CuF3 (I4/mcm) by DFT-r2SCAN => ΔHf -1.6 eV per atom
KOH·2H2O (No. 99) by r2SCAN+rVV10 => calculated direct band gap 5.58 eV
Ca2C2S (No. 129) by DFT-HSE06 => calculated VBM–CBM gap 2.8 eV
MgFeF6 (No. 15) by r2SCAN+U => ΔHf -2.7 eV per atom
Cs3LuO3 (C2/m) by r2SCAN+rVV10 => crystal density 5.79 g/cm³, formation energy with respect to competing phases 36 meV atom⁻¹, cohesive energy (E_coh) 4.40 eV per atom
Lu2CuPS2 (No. 12) by DFT-r2SCAN => volume 20 Å3/atom
ScHf2TiN5 (Cm) by DFT-HSE06 => calculated VBM–CBM gap 2.5 eV
Na4Hg3Sn (R-3m) by DFT-r2SCAN => ΔHf -0.3 eV per atom